Simulation summary

| Crystal | Case | Functional | Remark | Molecular adsorption energy (negative if bound) [eV] |
|---|---|---|---|---|
| pristine Mo(110) | bis(acetylacetonato)dioxomolybdenum adsorbed on a full inhibitor layer of acetylacetone (enol) (bound by Hacac → C5H7O2* + ½ H2; 3.3 per nm²), less one molecule per cell,, 1.54 nm² periodic slab model | optB88-vdW//r²SCAN+rVV10 | not checked against measurements; the inhibitors move aside, over an unknown barrier | -2.44 |
| amorphous SiO2 with 4.1×10¹⁴ OH/cm² | (diethylamino)trimethylsilane adsorbed, 1.45 nm² periodic slab model | ωB97M-V//r²SCAN+rVV10 | not checked against measurements; one patch of a glass that a learned potential made; the slab has a lower form | -1.01 |
| pristine Ru(0001) | hexamethyldisilazane adsorbed, 1.01 nm² periodic slab model | rev-vdW-DF2//r²SCAN+rVV10 | this method missed its lab check on desorption | -0.76 |
| OH-terminated 4H-SiC(0001) (one OH per surface Si atom) | (dimethylamino)trimethylsilane adsorbed, 0.98 nm² periodic slab model | optB88-vdW//r²SCAN+rVV10 | not checked against measurements; on the hexagonally stacked one of this polytype's two terraces | -0.77 |
| bare W(110) | (cyclopentadienyl)tris(dimethylamido)hafnium adsorbed on a full inhibitor layer of HCOOH (bound by HCOOH → CHO2* + ½ H2; 7.4 per nm²), 1.48 nm² cell | optB88-vdW//r²SCAN+rVV10 | not checked against measurements | -0.99 |
| amorphous HfO2 with 6.7 OH per nm² | (cyclopentadienyl)tris(dimethylamido)hafnium adsorbed on a full inhibitor layer of CF3COOH (bound by CF3COOH + OH* → C2O2F3* + H2O; 4.2 per nm²), 1.19 nm² cell | optB88-vdW//r²SCAN+rVV10 | not checked against measurements; one patch of a glass that a learned potential made | -0.99 |
| pristine Cu(111) | H2O adsorbed on a full inhibitor layer of pyrrole (bound by pyrrole → C4H4N* + ½ H2; 4.0 per nm²), 1.48 nm² periodic slab model | RPBE//r²SCAN+rVV10 | r2SCAN+rVV10 missed its lab check on layers' densities and losses; includes a rearrangement of the surface | 0.26 |
| AlN(0001) slab in which three of every four top aluminum atoms carry NH2 and the fourth carries NH3 | butylphosphonic acid adsorbed, 1.00 nm² periodic slab model | rev-vdW-DF2//r²SCAN+rVV10 | not checked against measurements; the polar slab has an unscreened field | -0.94 |
| Si(100)-(2×1), with one H on each dimer atom | dicarbonyl(methylcyclopentadienyl)(nitrosyl)molybdenum adsorbed, 1.18 nm² cell | r²SCAN+rVV10 | not checked against measurements | -0.57 |
| amorphous TiO2 with 4.1 OH per nm² | tetrakis(dimethylamido)hafnium adsorbed on a full inhibitor layer of aniline (bound by aniline + OH* → C6H6N* + H2O; 2.7 per nm²), less one molecule per cell,, 1.46 nm² cell | r²SCAN+rVV10 | not checked against measurements; one patch of a glass that a learned potential made | -2.28 |
| a-Si3N4 with 4.3 NH2/nm² and 4.3 NH/nm² | methoxytrimethylsilane adsorbed, 1.16 nm² periodic slab model | rev-vdW-DF2//r²SCAN+rVV10 | not checked against measurements; one patch of a glass that a learned potential made; the slab has a lower form | -0.63 |
| amorphous Al2O3 with 7.2×10¹⁴ OH/cm² | HfCl4 adsorbed on a full inhibitor layer of (dimethylamino)trimethylsilane (bound by SiMe3(NMe2) + H* → SiC3H9* + C2H7N; 2.7 per nm²), less one molecule per cell,, 1.11 nm² periodic slab model | r²SCAN+rVV10 | not checked against measurements; one patch of a glass that a learned potential made; the slab has a lower form | -1.83 |
| OH-terminated a-WO3 (4.1 OH/nm²) as a model for tungsten native oxide | MoO2Cl2 adsorbed on a full inhibitor layer of butanethiol (bound by BuSH + OH* → C4H9S* + H2O; 4.1 per nm²), 1.46 nm² periodic slab model | rev-vdW-DF2//r²SCAN+rVV10 | not checked against measurements; one patch of a glass that a learned potential made | -0.59 |
| bare TiN(100) | H2O adsorbed on a full inhibitor layer of 3-hexyne (bound by hexyne → C6H9* + ½ H2; 2.8 per nm²), 1.78 nm² cell | optB88-vdW//r²SCAN+rVV10 | r2SCAN+rVV10 missed its lab check on layers' densities and losses | -1.04 |
| hydroxylated m-ZrO2(-111) with 4.5 × 10¹⁴ bridging OH/cm² | HfCl4 adsorbed on a full inhibitor layer of aniline (bound by aniline + OH* → C6H6N* + H2O; 2.3 per nm²), less one molecule per cell,, 1.33 nm² periodic slab model | rev-vdW-DF2//r²SCAN+rVV10 | not checked against measurements; includes a rearrangement of the surface | -2.44 |
| Cu2O(100) with 5.6 bridging OH per 100 Å² (model for the native oxide on copper) | (dimethylamino)trimethylsilane adsorbed, 1.43 nm² periodic slab model | HSE06-D3(BJ)//r²SCAN+rVV10 | not checked against measurements | -1.06 |